At the vdW-DF2 level, atomic N adsorbed on Mo(110), with half a layer of O in threefold hollows (2×1) (coverage of 0.89 nm⁻²) shows a shortest adsorbate–surface N–Mo distance of 1.99 Å.

According to rev-vdW-DF2, NH on β-Mo2N(001) with both Mo and N atoms in the terminating layer has a shortest N-Mo distance (adsorbate N, surface Mo) of 2.23 Å and a N–H bond length in the adsorbate of 1.03 Å.